DFT results

Compound & Symmetry & Case & Theory & Result \\
\hline
Cu3Au-type Ni$_{3}$Mn & - & -0.8% biaxial strain in the (001) plane & DFT (PBEsol) & lowest optical phonon frequency at Γ (imaginary shown as negative) 221.6 1/cm \\
Zr2TiPt3GeSi2 & Imm2 & +1.5% shear strain between [010] and [001] & r2SCAN meta-GGA & lowest optical phonon frequency at Γ (imaginary shown as negative) 95.40 1/cm; direction-averaged optical dielectric constant 15.82; long-wavelength refractive index n$_{∞}$ averaged over polarisation directions 3.978 \\
tetragonal YLiO$_{2}$ & - & - & DFT (PBEsol) & lowest optical phonon frequency at Γ (imaginary shown as negative) 29.96 1/cm; direction-averaged optical dielectric constant 3.838; long-wavelength refractive index n$_{∞}$ averaged over polarisation directions 1.959; signed birefringence (n$_{ε}$ − n$_{ω}$) 0.015 \\
Pb$_{2}$GeSe$_{2}$Te & P3m1, trigonal & on the lattice of Pb2SnSe2Te & MACE-MPA-0 (machine-learned potential) & lowest optical phonon frequency at Γ (imaginary shown as negative) 34.43 1/cm \\
W$_{3}$Nb$_{2}$V & P4/mmm, tetragonal & - & HISS & lowest optical phonon frequency at Γ (imaginary shown as negative) 20.73 1/cm \\
Cu$_{3}$AuPd$_{2}$ & P4/mmm, tetragonal & - & DFT (PBEsol) & lowest optical phonon frequency at Γ (imaginary shown as negative) 92.11 1/cm \\
CsHF & C2/m, monoclinic & at 1.5 GPa & r2SCAN meta-GGA & lowest optical phonon frequency at Γ (imaginary shown as negative) 34.02 1/cm; direction-averaged optical dielectric constant 2.239; long-wavelength refractive index n$_{∞}$ averaged over polarisation directions 1.496 \\
SnHgCuAuS$_{4}$ & I$\bar{4}$, tetragonal & - & MACE-MPA-0 (machine-learned potential) & lowest optical phonon frequency at Γ (imaginary shown as negative) -29.86 1/cm \\